DFT results

r2SCAN+rVV10 gives tetragonal CdBeTe2 (P-42c) a density of 5.60 g/cm³, an energy above competing phases of 39 meV/atom and a cohesive energy of 3.01 eV/atom.